wurtzite Al0.75Sc0.25N with In on 4.17% of the cation sites (stress-free, one quasi-random Al34Sc12In2N48 cell) was studied in r2SCAN (remark: the same calculation in r2SCAN+rVV10 missed its lab check), where its in-plane optical dielectric constant (perpendicular to c) equals 4.86 and its optical dielectric constant along the c-axis equals 5.08.
Within r2SCAN, Al0.75Sc0.25N (wurtzite), Zr content 6.25% of cation sites, compensating cation vacancies 2.08% of cation sites (zero stress, one Al32Sc12Zr3N48 special quasirandom structure (SQS)) (remark: the same calculation in r2SCAN+rVV10 missed its lab check) is found to have an in-plane optical dielectric constant (perpendicular to c) of 5.02 and an optical dielectric constant along the c-axis of 5.30.
Within r2SCAN+rVV10, wurtzite Al0.67Sc0.33N with Y on 16.7% of the cation sites ((0001) film at +1% biaxial strain, one quasi-random Al24Sc16Y8N48 cell) (remark: this method missed its lab check) is found to have an in-plane optical dielectric constant (perpendicular to c) of 5.43 and an optical dielectric constant along the c-axis of 5.65.
Within PBEsol, wurtzite GaN with 8.33% Lu on the cation sublattice ((0001) epitaxial film, 0% biaxial strain, alloy modeled by one Ga44Lu4N48 SQS) (remark: the same calculation in r2SCAN+rVV10 missed its lab check) is found to have an in-plane optical dielectric constant (perpendicular to c) of 6.00 and an optical dielectric constant along the c-axis of 6.19.
Within HSE06, wurtzite Ga0.75Sc0.25N with Lu on 8.33% of the cation sites (stress-free, one quasi-random Ga32Sc12Lu4N48 cell) (remark: the same calculation in r2SCAN+rVV10 missed its lab check) is found to have an in-plane optical dielectric constant (perpendicular to c) of 5.38 and an optical dielectric constant along the c-axis of 5.52.
Within r2SCAN, Al0.75Sc0.25N (wurtzite), Ge content 6.25% of cation sites, compensating cation vacancies 2.08% of cation sites (zero stress, one Al32Sc12Ge3N48 special quasirandom structure (SQS)) (remark: the same calculation in r2SCAN+rVV10 missed its lab check) is found to have an in-plane optical dielectric constant (perpendicular to c) of 4.85 and an optical dielectric constant along the c-axis of 5.06.
Within HSE06, wurtzite GaN with 4.17% Ca and 4.17% Si on the cation sublattice (zero stress, one Ga44Ca2Si2N48 special quasirandom structure (SQS)) (remark: the same calculation in r2SCAN+rVV10 missed its lab check) is found to have an in-plane optical dielectric constant (perpendicular to c) of 5.07 and an optical dielectric constant along the c-axis of 5.19.
wurtzite AlN with 16.7% Ca and 8.33% Ta on the cation sublattice (zero stress, one Al36Ca8Ta4N48 special quasirandom structure (SQS)) was studied in r2SCAN+rVV10 (remark: this method missed its lab check), where its in-plane optical dielectric constant (perpendicular to c) equals 4.81 and its optical dielectric constant along the c-axis equals 4.98.
Within r2SCAN, wurtzite AlN with 12.5% Sr and 12.5% Zr on the cation sublattice (zero stress, one Al36Sr6Zr6N48 special quasirandom structure (SQS)) (remark: the same calculation in r2SCAN+rVV10 missed its lab check) is found to have an in-plane optical dielectric constant (perpendicular to c) of 5.03 and an optical dielectric constant along the c-axis of 5.17.
Within PBEsol, wurtzite GaN with 8.33% Sr and 8.33% Ti on the cation sublattice (zero stress, one Ga40Sr4Ti4N48 special quasirandom structure (SQS)) (remark: the same calculation in r2SCAN+rVV10 missed its lab check) is found to have an in-plane optical dielectric constant (perpendicular to c) of 6.48 and an optical dielectric constant along the c-axis of 6.77.
Within r2SCAN, wurtzite AlN with 16.7% Y on the cation sublattice ((0001) epitaxial film, -3% biaxial strain, alloy modeled by one Al40Y8N48 SQS) (remark: the same calculation in r2SCAN+rVV10 missed its lab check) is found to have an in-plane optical dielectric constant (perpendicular to c) of 4.68 and an optical dielectric constant along the c-axis of 4.86.
Within LDA, wurtzite AlN with 4.17% Ca and 2.08% Ta on the cation sublattice (zero stress, one Al45Ca2TaN48 special quasirandom structure (SQS)) (remark: the same calculation in r2SCAN+rVV10 missed its lab check) is found to have an in-plane optical dielectric constant (perpendicular to c) of 4.65 and an optical dielectric constant along the c-axis of 4.90.
wurtzite ZnO with Li on 8.33% of the cation sites and Al on 8.33% of the cation sites (stress-free, one quasi-random Zn40Li4Al4O48 cell) was studied in r2SCAN+rVV10 (remark: this method missed its lab check), where its in-plane optical dielectric constant (perpendicular to c) equals 4.02 and its optical dielectric constant along the c-axis equals 4.08.
Within HSE06, wurtzite ZnO with La on 4.17% of the cation sites and compensating vacancies on 2.08% of the cation sites (stress-free, one quasi-random Zn45La2O48 cell) (remark: the same calculation in r2SCAN+rVV10 missed its lab check) is found to have an in-plane optical dielectric constant (perpendicular to c) of 3.72 and an optical dielectric constant along the c-axis of 3.80.
Within LDA, wurtzite Al0.67Sc0.33N with 4.17% Zn and 4.17% Si on the cation sublattice (zero stress, one Al28Sc16Si2Zn2N48 special quasirandom structure (SQS)) (remark: the same calculation in r2SCAN+rVV10 missed its lab check) is found to have an in-plane optical dielectric constant (perpendicular to c) of 5.45 and an optical dielectric constant along the c-axis of 5.76.
wurtzite GaN with 33.3% La on the cation sublattice ((0001) epitaxial film, -3% biaxial strain, alloy modeled by one Ga32La16N48 SQS) was studied in LDA (remark: the same calculation in r2SCAN+rVV10 missed its lab check), where its in-plane optical dielectric constant (perpendicular to c) equals 7.54 and its optical dielectric constant along the c-axis equals 7.74.